Simulation summary

fluorinated TiO₂(101) (anatase) bearing 5.2 terminal F/nm² and 5.2 bridging F/nm², etch step *TiF2 + HCl(g) → *TiF2-Cl + H (on 1 O) (HCl splitting its H-Cl bond), in-plane cell area of 1.16 nm² by r2SCAN+rVV10 → product Ti-Cl bond length (new bond) 2.28 Å